Calculated properties

NbN/Al0.67Sc0.33N/NbN stack in short circuit ((0001)-oriented wurtzite film, Nb-terminated (111) electrodes), thickness: 8 cation planes, alloy ordering: zigzag chains of the minority cation, electrodes: B1 NbN strained to the film, model: abrupt, single-domain, interface: the one P points away from by r²SCAN+rVV10 (remark: not checked against measurements; the electrode is strained by up to 5.0%) => N(film)–Nb(electrode) contacts per unit interface area 10.9 per nm², shortest N(film)–Nb(electrode) distance 2.08 Å, average length of interfacial contacts between N atoms of the film and Nb atoms of the electrode 2.13 Å, Sc(film)–Nb(electrode) contacts per unit interface area 10.9 per nm², shortest Sc(film)–Nb(electrode) distance 3.12 Å, average length of interfacial contacts between Sc atoms of the film and Nb atoms of the electrode 3.14 Å